Simulation summary

Formula & Case & Functional & Remark & Reaction enthalpy at 298 K [eV] \\
\hline
conversion of Ru(CH2CHCHCH2)(CO)3(g) + 3/4 CH3CH2OH(g) to Ru(s) + 1/4 CH2CHCHCH2(g) + 3/4 CH3CHO(g) + 3 CH2CO(g) & - & ωB97M(2) with measured sublimation enthalpies & the same calculation in ωB97M-V missed its lab check & 3.75 \\
conversion of MoCl5(g) + 5/3 (CH3)3CNH2(g) to Mo(s) + 5/3 CH3C(CH2)CH3(g) + 5/6 N2(g) + 5 HCl(g) & - & ωB97M(2) with measured sublimation enthalpies & the same calculation in ωB97M-V missed its lab check & 1.29 \\
the reaction Rh(Me-amd)(CO)2(g) + 9/4 O2(g) → Rh(s) + 2 CO2(g) + 2 HCN(g) + 2 CO(g) + 3 H2(g) + 1/2 H2O(g) & Me-amd: N,N'-dimethylacetamidinate & ωB97M(2) with measured sublimation enthalpies & the same calculation in ωB97M-V missed its lab check & -6.17 \\